Simulation summary

K2GaBiO4 in P2/m
functional: HSE06
remark: without LO-TO splitting
top optical phonon: 514 cm-1

Li2SnF6 in P-31m
functional: SCAN
volume: 10 Å³/atom

Lu2In in P6_3/mmc
functional: HSE06
volume: 27 Å³/atom

Cu2ZnI4 in I-42m
functional: PBEsol
elastic Debye temperature: 162.5 K